With r²SCAN, we obtain for TiZrCd2O6 in R3, rhombohedral (remark: doubtful: it includes the strain energy of another functional's geometry) an excess enthalpy over a mechanical mixture of R32 CdZrO3 and R32 CdTiO3 of -1.279 meV atom⁻¹.